Simulation summary

formula; space group; method; volume per atom [Å³/atom]
CsGaSe₂; C2/c; MACE-MPA-0 (machine-learned potential); 36.7
Rb2NaInI4; P2/m; DFT-r2SCAN; 44.4